Computed values

Compound & Space group & Method & States at the Fermi level per eV per atom of its element (Ho 5d) & States at the Fermi level per eV per atom of its element (Os 5d) & States at the Fermi level per eV per atom of its element (B 2p) \\
\hline
Ho2OsB6 & Pbam & r2SCAN & 0.15 & 0.10 & 0.029 \\